According to r2SCAN, TaNb2N (Cmmm) has a density of electronic states g(E) within roughly 0.2 eV on either side of the Fermi level of 0.571 states/eV per atom and a Fermi velocity averaged over the Fermi surface of 4.030 10⁵ m/s. According to PBEsol, ScInGaN3 (P3m1) (at 3 GPa) (remark: without LO-TO splitting) has a highest phonon wavenumber at q = 0 (without LO–TO splitting) of 628 cm-1. According to r2SCAN+D4, In3AlAs3Bi (R3m) (remark: doubtful: it includes the strain energy of another functional's geometry) has a formation energy per atom of -0.25 eV/atom. According to PBEsol, Ca2RuH6 (Fm-3m) has an average volume per atom of 10.0 Å^3/atom. According to PET-OMat-S (machine-learned potential), CsAcSeTe (R3m) (remark: without LO-TO splitting) has a highest phonon wavenumber at q = 0 (without LO–TO splitting) of 125 cm-1. According to PBEsol, Ge5SSeTe3 (Cm) (-2% biaxial strain in the (001) plane) (remark: without LO-TO splitting) has a highest phonon wavenumber at q = 0 (without LO–TO splitting) of 230 cm-1. At the PBEsol+D3 level, Cs2SnCl5I (I4mm) shows an average volume per atom of 32.8 Å^3/atom. At the PET-MAD-S 1.6 (machine-learned potential) level, LuMoO4Cl (P-1) shows a frequency of the lowest Γ-point optical mode (negative values denote imaginary frequencies) of 52.93 cm-1. According to PBEsol, TiVW2 (Cmmm) has an average volume per atom of 15.0 Å^3/atom. According to MACE-MPA-0 (machine-learned potential), Mg2CoSn (P63/mmc) (remark: without LO-TO splitting) has a highest phonon wavenumber at q = 0 (without LO–TO splitting) of 283 cm-1. According to HSE06, Sc3Co6CdIn2 (C2/m) has an average volume per atom of 14.5 Å^3/atom. At the evGW0@r2SCAN level, Pb5S2Se3 (I4/mmm) (biaxial ε∥ = +3%, (001) plane) shows a calculated band gap of 0.80 eV. At the PBEsol level, Lu2ScInN4 (P4/mmm) shows a bulk modulus B0 of 187 GPa. At the LDA (VWN) level, PtPd2 (Cmcm) (-4.5% uniaxial deformation along [001]) shows a density of electronic states g(E) within roughly 0.2 eV on either side of the Fermi level of 1.843 states/eV per atom. According to HSE06+BSE, YCuOS (P4/nmm) (at 5 GPa) has a refractive index at 589 nm including excitonic effects of 2.747. According to DD-r2SCANH, sphalerite ZnTe (shear strain of +1.5% between the [110] and [001] directions) has a calculated band gap of 2.34 eV. When unstrained ZnTe (cubic, F-43m) is measured, the band gap is 2.26 eV (300 K).